Calculations on gaseous La(NH2)(OiPr)2⁻ (doublet, anion of: amidodiisopropoxolanthanum) with ωB97X-D3(BJ) yield a distance between the lanthanum and nitrogen atoms of 2.356 angstrom, a distance from central La to ligand O of 2.226 angstrom, a smallest N–La–O bond angle of 106 deg, a widest angle at lanthanum between La–N and La–O bonds of 107 deg and an angle O-La-O of 109 deg.